Computed values

TiRhCu4 (F-43m) / DFT (r2SCAN) / unit-cell edge length a: 6.693 Å / density ρ: 8.970 g cm⁻³ / average nearest-neighbor distance ⟨dNN⟩: 2.501 Å / average distance between Cu and its 6 nearest neighbours: 2.366 Å
L12 titanium trialuminide (Pm-3m) / EAM (force field) / average volume per atom: 17.0 Å³/atom
tin lead oxide (SnPbO2) (Pm), 1 + 1 superlattice / DD-r2SCANH / calculated E_gap: 2.56 eV
Cr3Si-type Nb3Si / rSCAN (remark: doubtful: it includes the strain energy of another functional's geometry) / formation energy: -0.38 eV atom⁻¹
magnesium manganese selenide (MgMnSe2) (P4/nmm), 4 + 4 superlattice / DFT (r2SCAN) (remark: not the ground state) / maximum local spin moment: 4.633 μB
ScInTeSe (Pm), 2 + 2 superlattice / DFT (PBEsol) / average volume per atom: 29.2 Å³/atom
SbRh3 (Pm-3m) / optB88-vdW (remark: doubtful: it includes the strain energy of another functional's geometry) / formation energy: -0.12 eV atom⁻¹
intermetallic BaPd2Ga (R-3m) / DFT (r2SCAN) / unit-cell edge length a: 4.421 Å / density ρ: 7.366 g cm⁻³ / average nearest-neighbor distance ⟨dNN⟩: 2.774 Å / average distance between Pd and its 6 nearest neighbours: 2.670 Å
ordered HfTa0.5Nb0.5Mn2 (P4/mmm), 1 + 1 superlattice / DFT (PBEsol) / spectral reflectance at 589 nm: 60.62 % / optical constant n at 193 nm: 1.248
intermetallic MgNbFeCo (P4/nmm), 1 + 1 superlattice / hybrid DFT (HSE06) / electronic density of states near the Fermi level (within about 0.4 eV): 0.117 states/eV per atom
AsB2P (P-4m2), 2 + 2 superlattice / DFT (LDA) / strong optical absorption onset E_onset at 10 μm⁻¹: 3.380 eV / spectral reflectance at 589 nm: 29.44 % / optical constant n at 589 nm: 3.372 / optical extinction coefficient at a wavelength of 589 nm: 0.007 / optical constant n at 193 nm: 2.535 / optical extinction coefficient at a wavelength of 193 nm: 3.668
titanium ruthenium bismuth antimonide (Ti2Ru3BiSb) (R3m), 2 + 2 superlattice / MACE-MPA-0 (machine-learned potential) / formation energy: -0.39 eV atom⁻¹
intermetallic AgAu (Pmma), 3 + 3 superlattice / SevenNet-l3i5 (machine-learned potential) / G_VRH: 20.07 GPa / aggregate Young's modulus Y (VRH): 56.86 GPa / Poisson's ratio (Voigt–Reuss–Hill average): 0.416 / polycrystalline longitudinal sound velocity: 3.165 km s⁻¹ / polycrystalline shear wave velocity: 1.198 km s⁻¹ / Debye temperature from elastic wave velocities: 154.1 K
intermetallic La2Ce2Au3Ga (Pmm2), 1 + 1 superlattice / PET-OMat-S (machine-learned potential) / Debye temperature from elastic wave velocities: 111.3 K
chalcopyrite AgInS2 (I-42d) / hybrid DFT (HSE06) / formation energy: -0.55 eV atom⁻¹
LuGe (lutetium monogermanide) (Cmcm) / DFT (r2SCAN) / density ρ: 9.809 g cm⁻³ / average nearest-neighbor distance ⟨dNN⟩: 2.768 Å / unit-cell edge length a: 4.141 Å / length of lattice vector b: 10.45 Å / length of lattice vector c: 3.876 Å / average distance between Lu and its 7 nearest neighbours: 2.954 Å